A Zn atom (bonded to 4 O; 3.31 Å from the defect) at an O vacancy (charge +2; the missing O was bonded to 2 In and 2 Zn; nearest metals Zn at 2.0 Å, In at 2.4 Å, Zn at 2.6 Å, In at 2.9 Å and Zn at 3.3 Å) in In-Zn-O in the amorphous phase (In:Zn at. ratio 1:5) was studied in LAK on r2SCAN geometries (remark: such values missed their lab check; a learned potential made the glass), where its QCC C_Q for Zn-67 equals 18.7 MHz.

Within LAK on r2SCAN geometries, a Zn atom (bonded to 4 O; to 5 O without the defect; 3.64 Å from the defect) at interstitial H (charge -1; as H on metal; nearest metals Zn at 1.7 Å, Zn at 1.8 Å, Zn at 1.9 Å, Ga at 3.5 Å and In at 3.5 Å) in amorphous In-Ga-Zn oxide (In:Ga:Zn = 2:1:3) (remark: such values missed their lab check; a learned potential made the glass; usually not the lowest form at this charge; includes a lasting rearrangement of the glass) is found to have a QCC C_Q for Zn-67 of -22.1 MHz.

A Zn atom (bonded to 3 O; to 4 O without the defect; 2.73 Å from the defect) at an O vacancy holding one H (charge -1; as H on metal; the missing O was bonded to 1 Ga and 3 Zn; nearest metals Ga at 1.6 Å, Zn at 1.8 Å, Zn at 2.1 Å, Zn at 2.7 Å and Ga at 3.2 Å) in amorphous Ga-Zn oxide (Ga:Zn = 1:5) was studied in LAK on r2SCAN geometries (remark: such values missed their lab check; a learned potential made the glass; metals trap two of the electrons, and in HSE06 such forms are almost never as stable as charge +1), where its QCC C_Q for Zn-67 equals 59.0 MHz.

Within HSE06 on r2SCAN geometries, a Zn atom (bonded to 4 O; 3.78 Å from the defect) at an O vacancy with one H 4.0 Å away (charge -1; as H on metal; the missing O was bonded to 2 Ga and 2 Zn; the metals nearest to the vacant site are Ga at 1.3 Å, Zn at 1.8 Å, Zn at 2.1 Å, Zn at 3.2 Å and Zn at 3.4 Å) in Ga-Zn-O in the amorphous phase (Ga:Zn at. ratio 1:1) (remark: such values missed their lab check; a learned potential made the glass; metals trap two of the electrons) is found to have a QCC C_Q for Zn-67 of 17.3 MHz.

Within LAK on r2SCAN geometries, a Zn atom (bonded to 4 O; 3.07 Å from the defect) at interstitial H (charge +1; as a hydroxyl; nearest metals Zn at 2.5 Å, Zn at 2.6 Å, Zn at 2.6 Å, Zn at 2.7 Å and Zn at 2.9 Å) in In-Zn-O in the amorphous phase (In:Zn at. ratio 1:2) (remark: such values missed their lab check; a learned potential made the glass) is found to have a QCC C_Q for Zn-67 of 14.0 MHz.

A Zn atom (bonded to 4 O; 3.43 Å from the defect) at an O vacancy (charge 0; the missing O was bonded to 3 Ga; nearest metals Ga at 1.4 Å, Ga at 1.7 Å, Ga at 2.4 Å, Zn at 3.4 Å and Zn at 3.7 Å) in amorphous Ga-Zn oxide (Ga:Zn = 1:2) was studied in r2SCAN (remark: such values missed their lab check; a learned potential made the glass; includes a lasting rearrangement of the glass), where its QCC C_Q for Zn-67 equals -17.4 MHz and its η (EFG) equals 0.40.

A Zn atom (with a share of the trapped electrons; neighbours O at 1.90, 2.05 and 2.19 Å; nearest metal Zn at 2.41 Å; 4.21 Å from the defect) at interstitial H (charge -1; as a hydroxyl; nearest metals Zn at 2.6 Å, Zn at 2.6 Å, Zn at 2.6 Å, Ga at 2.6 Å and Zn at 2.8 Å) in amorphous In-Ga-Zn oxide (In:Ga:Zn = 1:3:6) was studied in r2SCAN (remark: such values missed their lab check; a learned potential made the glass; it may ionize in a larger cell; metals trap two of the electrons, and in HSE06 such forms are almost never as stable as charge +1; includes a lasting rearrangement of the glass), where its QCC C_Q for Zn-67 equals -25.0 MHz and its η (EFG) equals 0.72.